PBEsol gives neutral Vac(Au) in Pt7Au (Fm-3m) (32-atom supercell) a density of states within about 0.4 eV of the Fermi level of 1.248 states/eV per atom.